[transition-state theory on optB88-vdW//r²SCAN+rVV10] amorphous SiO2 film surface with an areal OH density of 4.1/nm², bis(cyclopentadienyl)ruthenium adsorbed on a full inhibitor layer of butylphosphonic acid (bound by BuPO3H2 + OH* → PC4H10O3* + H2O; 3.4 per nm²), 1.45 nm² supercell (remark: not checked against measurements; one patch of a glass that a learned potential made; the slab has a lower form; with estimated vibrations): Arrhenius activation energy of molecular desorption at 250 °C = 0.92 eV, log10 of the molecular desorption rate constant in s⁻¹ at 150 °C = 5.4, log10 of the molecular desorption rate constant in s⁻¹ at 250 °C = 7.5, log10 of the molecular desorption rate constant in s⁻¹ at 350 °C = 8.9